Simulation summary

| Formula | Case | Theory | Ionisation energy [eV] |
|---|---|---|---|
| (110) thortveitite-type indium disilicate surface | slab thickness = 15.6 Å | HSE06@PBE | 8.67 |
| germanium telluride | film with its surfaces parallel to the (11-20) planes, approx. thickness 13 Å, Pb instead of the outermost Ge | LDA | 4.37 |